r2SCAN gives NiGaGe (space group R-3m) a volume of 14.9 Å³/atom.
r2SCAN predicts that CaY2Sc (space group R3m) has an absorption of a small sphere in water (400 to 700 nm) of 26 μm²/μm³ and an absorption of a small sphere in water (700 to 1350 nm) of 6.2 μm²/μm³.
r2SCAN gives MgTaRhIr (space group F-43m) an absorption of a small sphere in water (400 to 700 nm) of 11 μm²/μm³ and an absorption of a small sphere in water (700 to 1350 nm) of 7.0 μm²/μm³.
r2SCAN predicts that Ru2NiSi (space group P4/mmm) has a resistivity times mean free path along worst axis of 10.6 ×10⁻¹⁶ Ω m².
r2SCAN+rVV10 predicts that CuPtCl4 (space group C2/c) has a magnetic moment of 0.00 μB/atom.
r2SCAN gives Li2Sc2Pd2PbSn (space group P-4m2) a nearest neighbours (Pd–Sn) of 2.79 Å, a nearest neighbours (Sc–Pd) of 2.79 Å, a nearest neighbours (Li–Sc) of 2.81 Å and a nearest neighbours (Li–Pb) of 2.85 Å.
r2SCAN predicts that TiCrMn (space group Amm2) has a largest spin moment within a sphere of 2.54 μB.
r2SCAN predicts that neptunium disilicide (space group I41/amd) has an absorption of a small sphere in water (400 to 700 nm) of 15 μm²/μm³ and an absorption of a small sphere in water (700 to 1350 nm) of 4.5 μm²/μm³.
r2SCAN gives IrCuAg (space group P4/nmm) a plasma frequency of 5.28 eV, a rms Fermi velocity of 6.53 ×10⁵ m/s, a resistivity times mean free path of 13.6 ×10⁻¹⁶ Ω m², a lowest plasma frequency of 4.04 eV, a highest plasma frequency of 5.81 eV and a resistivity times mean free path along best axis of 11.3 ×10⁻¹⁶ Ω m².
r2SCAN+rVV10 predicts that Rb2TlRhBr6 (space group Fm-3m) has a volume of 33.1 Å³/atom.
HSE06 gives RbLiSeO3·2H2O (space group P1) a computed least direct gap of 6.37 eV and a computed band gap with spin-orbit coupling of 5.97 eV.
r2SCAN gives NaBeCrS3 (space group Cmcm) an electron mass (along c) of 0.40 m_e and an electron mass (along a) of 3.8 m_e.
r2SCAN gives W4Mo3Cr (space group P4/mmm) a wavelength (dip in reflectance) of 620 nm and a reflectance (dip in reflectance) of 54 %.
r2SCAN gives La2MgRh2 (space group P4/mbm) a resistivity times mean free path along worst axis of 81.0 ×10⁻¹⁶ Ω m².
r2SCAN shifted to the HSE06 gap predicts that La3GdCu2O8 (space group P4mm) has a computed onset above band gap of 0.86 eV, an onset of direct absorption at 10 per μm of 3.12 eV, a direct absorption at 589 nm of 0.00 per μm and an efficiency of an ideal solar cell 0.5 μm thick by direct absorption of 3.5 %.
r2SCAN gives MgZrAl2 (space group P4/mmm) a colour CIELAB (L*) of 79, a colour CIELAB (a*) of -2, a colour CIELAB (b*) of 5 and a colour CIELAB (C*) of 5.